Compound	Space group	Case	Theory	Remark	Defect formation energy E^f for a mid-gap Fermi level [eV]
tetragonal lithium calcium germanate	I-42m, #121	Li(Ca), at the allowed chemical potentials that minimize its formation energy	r²SCAN with HSE06 band edges	further charges may be stable	0.34